{"formula": "cristobalite-like GeSe2", "sg": "I-42d", "case": "Nb on Ge's site", "xc": "hybrid DFT (HSE06)", "remark": "less sure for a partly filled d or f shell; the host's gap may be too narrow; this method missed its lab check", "(0/+) level relative to the valence band maximum [eV]": 0.80, "(0/+) level's depth below the conduction band minimum [eV]": 1.65, "(2-/0) level relative to the valence band maximum [eV]": 1.80, "(2-/0) level's depth below the conduction band minimum [eV]": 0.64}
{"formula": "AlAs", "case": "defect pair of a Si dopant on an Al site and a vacancy on the As sublattice, most stable geometry for each charge state", "xc": "hybrid DFT (HSE06)", "remark": "not checked against measurements", "(-/0) level relative to the valence band maximum [eV]": 1.59, "pressure coefficient of the (0/-1) charge transition level with respect to the valence band edge [meV/GPa]": -19, "pressure coefficient of the depth of the (0/-1) charge transition level below the conduction band edge [meV/GPa]": -3}
{"formula": "ordered Ga0.5Al0.5Sb", "sg": "P-4m2", "case": "Zr dopant on an Al site, chemically ordered alloy", "xc": "r2SCAN+rVV10 with HSE06 band edges", "remark": "spin-orbit coupling matters here, and is left out; less sure for a partly filled d or f shell; this method missed its lab check", "(0/+) level relative to the valence band maximum [eV]": 0.67, "(0/+) level's depth below the conduction band minimum [eV]": 0.43}
{"formula": "Si", "case": "defect pair of a substitutional Ge dopant and a substitutional Pt dopant, net spin moment: 0 μB for charge 0, 1 μB for charge -1", "xc": "DD-r2SCAN", "remark": "the spin is unsure; the pair isn't bound at some charges", "(-/0) level relative to the valence band maximum [eV]": 0.90, "(-/0) level's depth below the conduction band minimum [eV]": 0.25}
{"formula": "Al7BN8", "sg": "Cm", "case": "C at an interstitial site, chemically ordered alloy", "xc": "G0W0@r2SCAN + r2SCAN relaxation energies", "remark": "a lower state may be missing; the host's gap may be too narrow; not converged with the cell's size; not checked against measurements", "(+/2+) level relative to the valence band maximum [eV]": 2.76, "(0/+) level relative to the valence band maximum [eV]": 2.98}
{"formula": "2H-MoSe2", "case": "vanadium dopant on a Mo site", "xc": "hybrid DFT (HSE06)", "remark": "not converged with the cell's size; less sure for a partly filled d or f shell; this method missed its lab check", "(-/0) level relative to the valence band maximum [eV]": 0.25, "(-/0) level's depth below the conduction band minimum [eV]": 1.16}
{"formula": "ordered Ga0.125Al0.875N", "sg": "Cm", "case": "Pt at an interstitial site, chemically ordered alloy", "xc": "G0W0@r2SCAN + r2SCAN relaxation energies", "remark": "a lower state may be missing; not converged with the cell's size; spin-orbit coupling matters here, and is left out; less sure for a partly filled d or f shell; the host's gap may be too narrow; not checked against measurements", "(0/+) level relative to the valence band maximum [eV]": 2.04, "(-/0) level relative to the valence band maximum [eV]": 4.79}
{"formula": "GaN", "case": "defect pair of a Fe dopant on a Ga site and a Sn dopant on a Ga site, net spin moment: 5 μB for charge +1, 4 μB for charge 0, metastable defect configuration for charge 0", "xc": "hybrid DFT (HSE06)", "(0/+) level relative to the valence band maximum [eV]": 2.25, "(0/+) level's depth below the conduction band minimum [eV]": 0.96}
{"formula": "Zn4SeS3", "sg": "P-43m", "case": "interstitial Ta, an ordered alloy", "xc": "hybrid DFT (HSE06)", "remark": "a lower state may be missing; spin-orbit coupling matters here, and is left out; less sure for a partly filled d or f shell; the host's gap may be too narrow; this method missed its lab check", "(2+/3+) level relative to the valence band maximum [eV]": 0.64, "(2+/3+) level's depth below the conduction band minimum [eV]": 2.39, "(+/2+) level relative to the valence band maximum [eV]": 2.20, "(+/2+) level's depth below the conduction band minimum [eV]": 0.84, "(-/+) level relative to the valence band maximum [eV]": 2.63, "(-/+) level's depth below the conduction band minimum [eV]": 0.40}
{"formula": "monoclinic ZrO2", "sg": "P21/c", "case": "defect pair of a Ca dopant on a Zr site and a Nb dopant on a Zr site, most stable geometry for each charge state", "xc": "DFT (r2SCAN)", "remark": "the pair may not be bound; not checked against measurements", "(3-/2-) level relative to the valence band maximum [eV]": 4.11, "pressure coefficient of the (-2/-3) charge transition level with respect to the valence band edge [meV/GPa]": 33, "pressure coefficient of the depth of the (-2/-3) charge transition level below the conduction band edge [meV/GPa]": -33}
{"formula": "HfSiO4", "sg": "I41/amd", "case": "interstitial Cu", "xc": "DD-RSH-CAM", "remark": "a lower state may be missing; the carriers may be the host's own; less sure for a partly filled d or f shell; a charge may not be stable; this method missed its lab check", "(2+/3+) level relative to the valence band maximum [eV]": 0.80, "(2+/3+) level's depth below the conduction band minimum [eV]": 8.10}
{"formula": "orthorhombic Sb2Se3", "case": "Cr at an interstitial site", "xc": "hybrid DFT (HSE06)", "remark": "a lower state may be missing; less sure for a partly filled d or f shell; this method missed its lab check", "(2+/3+) level relative to the valence band maximum [eV]": 0.64, "(2+/3+) level's depth below the conduction band minimum [eV]": 0.81, "(0/2+) level relative to the valence band maximum [eV]": 1.17, "(0/2+) level's depth below the conduction band minimum [eV]": 0.27, "(-/0) level relative to the valence band maximum [eV]": 1.25, "(-/0) level's depth below the conduction band minimum [eV]": 0.20}
{"formula": "luzonite Ga0.75Al0.25As", "sg": "P-43m", "case": "Si at an interstitial site, chemically ordered alloy", "xc": "G0W0@r2SCAN + r2SCAN relaxation energies", "remark": "a lower state may be missing; not converged with the cell's size; not checked against measurements", "(0/2+) level relative to the valence band maximum [eV]": 0.94}
{"formula": "Al on S's site in free-standing monolayer 1T-HfS2", "xc": "rev-vdW-DF2", "remark": "a shallow level, mostly set by the cell's size; depends on the cell's size; such values missed their lab check", "(0/+) level relative to the valence band maximum [eV]": 1.01, "(0/+) level's depth below the conduction band minimum [eV]": 0.21, "ε(+1/0) − E_vac [eV]": -5.51}
{"formula": "ferroelectric LiTaO3", "sg": "R3c", "case": "Rh dopant on a Li site", "xc": "hybrid DFT (HSE06)", "remark": "less sure for a partly filled d or f shell; a charge may not be stable; the host's gap is unsure", "(+/2+) level relative to the valence band maximum [eV]": 3.78, "(+/2+) level's depth below the conduction band minimum [eV]": 1.65, "(0/+) level relative to the valence band maximum [eV]": 3.79, "(0/+) level's depth below the conduction band minimum [eV]": 1.63}
{"formula": "bixbyite In2O3", "sg": "Ia-3", "case": "defect pair of a C dopant on an O site and a Ga dopant on an In site, most stable geometry for each charge state", "xc": "hybrid DFT (HSE06)", "remark": "not checked against measurements", "(3+/4+) level relative to the valence band maximum [eV]": 2.13}
{"formula": "Br adsorbed on free-standing single-layer 2H-MoTe2", "xc": "dielectric-dependent range-separated hybrid r2SCAN", "remark": "such values missed their lab check", "(0/+) level relative to the valence band maximum [eV]": 0.42, "(0/+) level's depth below the conduction band minimum [eV]": 1.49, "ε(+1/0) − E_vac [eV]": -4.98, "(-/0) level relative to the valence band maximum [eV]": 0.85, "(-/0) level's depth below the conduction band minimum [eV]": 1.05, "ε(0/-1) − E_vac [eV]": -4.55}
{"formula": "zinc-blende Si0.5Ge0.5", "case": "defect pair of H at an interstitial site and O at an interstitial site, alloy with ordered site occupancy, spin-only moment 1 μ_B at charge state 0, 0 μ_B at charge state -1", "xc": "DFT (r2SCAN)", "remark": "one charge is never the lowest (negative U); this method missed its lab check", "(-/0) level relative to the valence band maximum [eV]": 0.25, "(-/0) level's depth below the conduction band minimum [eV]": 0.53}
{"formula": "rhombohedral LaAlO3", "sg": "R-3c", "case": "Co on Al's site", "xc": "hybrid DFT (HSE06)", "remark": "less sure for a partly filled d or f shell; r2SCAN misplaces the host's 4f levels; the host's gap may be too narrow; this method missed its lab check", "(0/+) level relative to the valence band maximum [eV]": 0.97, "(0/+) level's depth below the conduction band minimum [eV]": 4.51, "(-/0) level relative to the valence band maximum [eV]": 2.59, "(-/0) level's depth below the conduction band minimum [eV]": 2.89, "(2-/-) level relative to the valence band maximum [eV]": 5.17, "(2-/-) level's depth below the conduction band minimum [eV]": 0.31}
{"formula": "cubic Sc2O3", "sg": "Ia-3", "case": "Ir on Sc's site, on the 8a site with 6 O neighbours at a mean 2.12 Å", "xc": "hybrid DFT (HSE06)", "remark": "spin-orbit coupling matters here, and is left out; less sure for a partly filled d or f shell; the host's gap may be too narrow", "(-/0) level relative to the valence band maximum [eV]": 4.86, "(-/0) level's depth below the conduction band minimum [eV]": 0.85, "(3-/-) level relative to the valence band maximum [eV]": 4.89, "(3-/-) level's depth below the conduction band minimum [eV]": 0.83, "(4-/3-) level relative to the valence band maximum [eV]": 4.96, "(4-/3-) level's depth below the conduction band minimum [eV]": 0.75}
{"formula": "Ir_i in amorphous MgSiO3", "case": "most stable site in each amorphous cell, cell-averaged", "xc": "HSE06 on r2SCAN geometries", "remark": "not checked against measurements; a learned potential made the glass", "(2+/3+) level relative to the valence band maximum [eV]": 2.12, "(+/2+) level relative to the valence band maximum [eV]": 2.17, "(0/+) level relative to the valence band maximum [eV]": 2.83, "(-/0) level relative to the valence band maximum [eV]": 3.64}
{"formula": "ordered Sc0.125Al0.875N", "sg": "Cm", "case": "Pb dopant on an Al site, ordered alloy, Wyckoff position 2a, coordinated by 4 N at an average distance of 1.91 Å", "xc": "r2SCAN with HSE06 band edges", "remark": "spin-orbit coupling matters here, and is left out; the host's gap may be too narrow; this method missed its lab check", "(0/+) level relative to the valence band maximum [eV]": 3.06, "(0/+) level's depth below the conduction band minimum [eV]": 2.28, "(-/0) level relative to the valence band maximum [eV]": 3.42, "(-/0) level's depth below the conduction band minimum [eV]": 1.93}
{"formula": "AlN", "case": "defect pair of an O dopant on a N site and a Zr dopant on an Al site, most stable geometry for each charge state", "xc": "DD-r2SCAN", "remark": "the spin is unsure; not checked against measurements", "(0/+) level relative to the valence band maximum [eV]": 4.94, "pressure coefficient of the (+1/0) charge transition level with respect to the valence band edge [meV/GPa]": 6, "pressure coefficient of the depth of the (+1/0) charge transition level below the conduction band edge [meV/GPa]": 38}
{"formula": "F-adatom defect on free-standing monolayer SnSe in the puckered phase", "xc": "rev-vdW-DF2", "remark": "its spin or shape changed in this method; such values missed their lab check", "(-/+) level relative to the valence band maximum [eV]": 0.10, "(-/+) level's depth below the conduction band minimum [eV]": 0.91, "ε(+1/-1) − E_vac [eV]": -4.43}
{"formula": "HfO2", "sg": "Pca21", "case": "Si on Hf's site next to Y on Hf's site, in its lowest form at each charge", "xc": "hybrid DFT (HSE06)", "remark": "the pair may not be bound; not checked against measurements", "(3-/-) level relative to the valence band maximum [eV]": 5.23, "pressure coefficient of the (-1/-3) charge transition level with respect to the valence band edge [meV/GPa]": 21, "pressure coefficient of the depth of the (-1/-3) charge transition level below the conduction band edge [meV/GPa]": -13}
{"formula": "amorphous indium zinc oxide (In:Zn = 5:1 in atomic ratio) with interstitial oxygen", "case": "at a site where it sits at charge 0 as a peroxide ion, one O bonded to Zn at 2.02 and 2.04 Å and In at 2.26 Å, the other O to In at 2.14 and 2.15 Å", "xc": "DFT (r2SCAN)", "remark": "a learned potential made the glass; not checked against measurements, and a related check on crystals missed; one site in one model; includes a lasting rearrangement of the glass; in a larger cell the conduction band may take its electrons", "(2-/0) level relative to the valence band maximum [eV]": 0.51}
{"formula": "InGaZnO4", "sg": "P2/m", "case": "N on O's site next to Si on Ga's site, with its cations ordered, on the O site with 2 Ga + 2 Zn neighbours at a mean 2.03 Å, net spin 1 μB at charge +3 and 0 μB at charge +2", "xc": "DFT (r2SCAN)", "remark": "the pair isn't bound at some charges; one charge would lose its carrier to a band; this method missed its lab check", "(2+/3+) level relative to the valence band maximum [eV]": -0.30, "(2+/3+) level's depth below the conduction band minimum [eV]": 2.09}
{"formula": "cubic diamond (C)", "case": "interstitial C, net spin moment: 1 μB for charge -1, 0 μB for charge -2, metastable defect configuration for charge -2", "xc": "DFT (r2SCAN)", "remark": "one charge would lose its carrier to a band; this method missed its lab check", "(2-/-) level relative to the valence band maximum [eV]": 4.73, "(2-/-) level's depth below the conduction band minimum [eV]": -0.37}
{"formula": "zinc-blende BP", "case": "Bi dopant on a B site", "xc": "G0W0@r2SCAN + r2SCAN relaxation energies", "remark": "spin-orbit coupling matters here, and is left out; an unsure finite-size correction; not converged with the cell's size; not checked against measurements", "(+/2+) level relative to the valence band maximum [eV]": 0.83}
{"formula": "ZrSiO4", "sg": "I41/amd", "case": "interstitial Ti", "xc": "r2SCAN with HSE06 band edges", "remark": "a lower state may be missing; less sure for a partly filled d or f shell; the host's gap may be too narrow", "(+/2+) level relative to the valence band maximum [eV]": 4.45, "(+/2+) level's depth below the conduction band minimum [eV]": 2.00, "(0/+) level relative to the valence band maximum [eV]": 5.36, "(0/+) level's depth below the conduction band minimum [eV]": 1.09}
{"formula": "InP", "case": "Na dopant on an In site, net spin moment: 1 μB for charge -1, 0 μB for charge -2", "xc": "HISS", "remark": "this method missed its lab check", "(2-/-) level relative to the valence band maximum [eV]": 0.71, "(2-/-) level's depth below the conduction band minimum [eV]": 1.02}
{"formula": "ordered Ga0.875Al0.125As", "sg": "F-43m", "case": "Ba dopant on a Ga site, ordered alloy, 24g site, 4 As neighbours at a mean 2.46 Å", "xc": "r2SCAN with HSE06 band edges", "remark": "not converged with the cell's size; spin-orbit coupling matters here, and is left out; this method missed its lab check", "(0/+) level relative to the valence band maximum [eV]": 0.46, "(0/+) level's depth below the conduction band minimum [eV]": 1.02}